Simulation summary

rev-vdW-DF2 gives the reaction SiBr* → Br* + Si* on Mo/Si-terminated tetragonal MoSi2(110) a Si-Br distance in the transition state (breaking bond) of 3.31 Å, a magnitude of the transition state's imaginary frequency (rigid slab) of 7 cm-1, a net Bader charge on the adsorbate in the transition state of -0.37 e and a zero-point correction to the forward barrier of -0.01 eV.